DFT results

(100) HfF4 surface, ligand transfer F* + SiCl4 → Cl* + SiFCl3, which hands Cl to a top Hf atom (originally bonded to 6 F; already with 2 Cl in place of as many F), 1.52 nm² cell by r²SCAN+rVV10 → r(Cl-Hf) at the TS, bond formed 2.65 Å, r(Si-F) at the TS, bond formed 1.83 Å, interatomic Si-Cl distance in the activated complex (bond cleaved by the reaction) 2.38 Å, ν_imag of the transition state (lower bound) 42 cm^-1